[r2SCAN+U] triclinic Li4Ti2V3O10 (P-1) (remark: the magnetic order is undecided): largest atomic moment = 1.75 μB, magnetisation = 0.00 T, lead of parallel spins over the best other order = -68 meV per magnetic atom
[DFT (r2SCAN)] tetragonal Ni3Pt7 (P4/mmm) (remark: the magnetic order is undecided): largest atomic moment = 1.06 μB, magnetisation = 0.00 T, size of the spin polarisation at Fermi level = 0.00 %, lead of parallel spins over the best other order = -2 meV per magnetic atom
[r2SCAN+U] triclinic Nd8MnGa7O24 (P-1) (remark: 4f moments left out; the magnetic order is undecided): largest atomic moment = 3.34 μB, magnetisation = 0.10 T, lead of parallel spins over the best other order = 0.0 meV per magnetic atom
[DFT (r2SCAN)] B2 MnZn (Pm-3m): largest atomic moment = 3.83 μB, magnetisation = 0.00 T, size of the spin polarisation at Fermi level = 0.00 %, lead of parallel spins over the best other order = -25 meV per magnetic atom; vs lab value: Mn0.50Zn0.50 (alloy, β1, CsCl type, Pm-3m): ordered moment = 3.4 μB (for Mn, canted, total Mn moment, neutron diffraction)